Simulation summary

ceria (CeO2) (space group #225), point defect B_Ce by r2SCAN meta-GGA → Bader charge of the B atom (defect charge +1) 2.41 e